DFT results

Within HSEsol+SOC, a (0 0 1) slab of Ca1 Ge1 Mg1 (Pnma) (8.3 Å thick film) is found to have an IP of 2.71 eV.
Within PET-MAD-S 1.6 (machine-learned potential), Hf3 Si2 (P4/mbm) is found to have a volume per atom of 17.9 Å3/atom.
The (100) surface of SrRuIrSi2 (I-4m2) (10.4 Å film) was studied in LDA, where its DOS within ~0.2 eV of E_F equals 0.541 states/eV per atom.
A (11-20) slab of Al3 Rh1 (P63/mmc) (6.4 Å thick film) was studied in HISS, where its DOS within ~0.2 eV of E_F equals 0.286 states/eV per atom.
Within r2SCAN, Cd2Hg2ZnS5 (F222) is found to have a lattice parameter a of 5.770 Å, a lattice parameter b of 5.771 Å and a c-axis length of 29.25 Å.
Ga2 Ni4 Sr1 (I4/mcm) was studied in MACE-MPA-0 (machine-learned potential), where its bulk modulus B_0 equals 95 GPa.
A (1 0 0) slab of Ag1 Ba1 Sn1 (P4/nmm) (9.7 Å thick film) was studied in PBEsol+SOC, where its DOS within ~0.2 eV of E_F equals 0.749 states/eV per atom.
A Ga-on-Nb substitution in Li1 Nb1 O2 (P63/mmc) (1 out of 8) was studied in r2SCAN, where its substitution energy E_sub equals 5.09 eV.